MgLaNO (P4/mmm) / LAK (remark: doubtful) / orientationally averaged effective hole mass (harmonic average): 0.699 m_e
AlAg2NaF6 (No. 148) / MS-B86bl (remark: doubtful) / orientationally averaged effective hole mass (harmonic average): 5.816 m_e
AlLaLi2O4 (No. 121) / mBJ (remark: doubtful) / orientationally averaged effective hole mass (harmonic average): 3.140 m_e
Sr3NF3 (Pm-3m) / GGA-PBEsol / orientationally averaged effective hole mass (harmonic average): 0.518 m_e / Hill shear modulus: 41.95 GPa / Young's modulus E in the Hill approximation: 103.5 GPa / c11: 143.0 GPa / c12: 25.70 GPa
ordered Al1.5Ga0.5YN3 (No. 187) / GAM / orientationally averaged effective hole mass (harmonic average): 1.405 m_e
Ca2SiSe4 (No. 40) / EV93 / orientationally averaged effective hole mass (harmonic average): 1.136 m_e
Sc3BiTe6 (No. 160) / rVV10 (remark: doubtful: the gap is so narrow that the bands may be inverted) / orientationally averaged effective hole mass (harmonic average): 0.678 m_e
Cs2Rb2OI2 (I4/mmm) / GGA-PBEsol (remark: doubtful) / orientationally averaged effective hole mass (harmonic average): 1.394 m_e
ordered Ga0.5Al0.5BP2 (No. 6) / DFT-LDA / orientationally averaged effective hole mass (harmonic average): 0.293 m_e
TlAgSe (P4/nmm) / r²SCAN / orientationally averaged effective hole mass (harmonic average): 0.596 m_e
SrN3I (No. 11) / GGA-PBEsol (remark: doubtful) / orientationally averaged effective hole mass (harmonic average): 0.802 m_e
ordered AlP0.8As0.2 (No. 82) / r²SCAN / orientationally averaged effective hole mass (harmonic average): 0.347 m_e